Computed values

- Hf$_{6}$InBi [Pm$\bar{3}$, cubic]: r2SCAN meta-GGA shear modulus G 33.0 GPa, E 90.2 GPa, Poisson's ratio 0.36, density 13.2 g/cm³, bulk modulus (K) 111 GPa, universal elastic anisotropy (A$_{U}$) 4.1
- Ca$_{2}$HfO$_{4}$ [Pbam, orthorhombic]: r2SCAN meta-GGA shear modulus G 75.9 GPa, E 192 GPa, Poisson's ratio 0.27, density 5.84 g/cm³, bulk modulus (K) 135 GPa, universal elastic anisotropy (A$_{U}$) 0.48
- AgCuZnGeTe4 [I-4]: r²SCAN+rVV10 shear modulus G 20.3 GPa, E 53.9 GPa, Poisson's ratio 0.33, density 6.00 g/cm³, bulk modulus (K) 52.8 GPa, universal elastic anisotropy (A$_{U}$) 0.75
- anti-K2NiF4-type Ca$_{4}$P$_{2}$O: r2SCAN meta-GGA shear modulus G 48.6 GPa, E 117 GPa, Poisson's ratio 0.21, density 2.61 g/cm³, bulk modulus (K) 66.8 GPa, universal elastic anisotropy (A$_{U}$) 0.11